Computed values

compound; space group; theory; remark; magnetic moment [μB per atom]
Cs4KNiO4; #14; r2SCAN+U; the magnetic order is undecided; 0.30
InSb2Se; #12; optB86b-vdW; -; 0.00
PtTe3; #166; r2SCAN+rVV10; -; 0.00
Ni13VO16; P4/mmm; r2SCAN+U; the magnetic order is undecided; 0.03
BeHfSiO5; P1; DFT-r2SCAN; -; 0.00
Cs3Mg3TaW3O16; #161; r2SCAN+U; -; 0.00
NaLa2Ga3GeAs4O2; #156; DFT-HSE06; -; 0.00
LiZnInAsP; #25; DFT-r2SCAN; -; 0.00
3R-GaSe; -; r2SCAN+rVV10; -; 0.00
MgGa11Nb3O24; Cm; DFT-r2SCAN; -; 0.00
CsMgBi; P213; DFT-r2SCAN; -; 0.00
scheelite-type NaReO4; -; r2SCAN+rVV10; -; 0.00
NaCu3S8; #148; DFT-r2SCAN; the magnetic order is undecided; 0.04
Ca4(O2)F6; #12; r2SCAN+rVV10; -; 0.00
Ga2As2H2ICl; R3m; HSE06+D3; -; 0.00
YSiS; #157; DFT-r2SCAN; -; 0.00
HfSi2O6; C2; DFT-r2SCAN; -; 0.00
Mo2SiAs; #187; DFT-PBEsol; -; 0.00
KHgI3; #33; r2SCAN+rVV10; -; 0.00
Pd2AgHg; #139; DFT-PBEsol; -; 0.00
La2CuAlO6; R-3; r2SCANh; -; 0.00
Mg2RhIrIn2; #134; DFT (LDA); -; 0.00
V2Ru4ZnSn; P4/mmm; DFT-HSE06; -; 0.00
NbB2; #141; DFT (LDA); -; 0.00